We ran r2SCAN meta-GGA on Cl6ReSn [R3, #146] and found that its density is 3.74 g/cm³, its energy above competing phases is 19 meV/atom and its cohesive energy is 3.31 eV/atom.
We ran r2SCAN+rVV10 on Cs2O3Sn2 [I213, #199] and found that its density is 5.18 g/cm³, its energy above competing phases is -47 meV/atom and its cohesive energy is 4.06 eV/atom. Experiment gives Cs2O3Sn2 (orthorhombic, Pnma) a density of 4.84 g/cm³.
When Co2FeZr [Fm-3m, #225] is calculated with r2SCAN meta-GGA, the density is 7.86 g/cm³, the energy above competing phases is 90 meV/atom, the cohesive energy is 5.13 eV/atom and the states at Fermi level is 0.43 per eV per atom.
We ran r2SCAN meta-GGA on CdCs2Sn [Cmcm, #63] and found that its density is 4.41 g/cm³, its energy above competing phases is -57 meV/atom and its cohesive energy is 1.72 eV/atom.
We ran r2SCAN meta-GGA on potassium triiodide [P4/mmm, #123] and found that its density is 3.47 g/cm³, its energy above competing phases is 40 meV/atom and its cohesive energy is 1.99 eV/atom.
When C3K2O7 [P21, #4] is calculated with r2SCAN meta-GGA, the density is 2.09 g/cm³ and the cohesive energy is 5.35 eV/atom.
We ran r2SCAN+U+rVV10 on Cl4MnNi [P21212, #18] and found that its density is 3.46 g/cm³ and its energy above competing phases is 42 meV/atom.
We ran r2SCAN meta-GGA on Cr2MgMn2Se6 [R-3, #148] and found that its density is 5.30 g/cm³, its energy above competing phases is 61 meV/atom and its cohesive energy is 3.71 eV/atom.
We ran DFT (PBE) on Na3GdCl6 [R-3] and found that its density is 2.60 g/cm³, its energy above competing phases is -3 meV/atom and its cohesive energy is 3.59 eV/atom.
We ran r2SCAN+D4 on Br2H3NSe2 [P-1, #2] and found that its density is 3.80 g/cm³ and its energy above competing phases is 121 meV/atom.
When FLiO2V2 [I4/mmm, #139] is calculated with r2SCAN+rVV10, the density is 4.71 g/cm³ and the cohesive energy is 5.50 eV/atom.
We ran DFT (PBE) on PdZrF6 [R-3] and found that its density is 3.60 g/cm³, its energy above competing phases is 0 meV/atom and its cohesive energy is 4.84 eV/atom.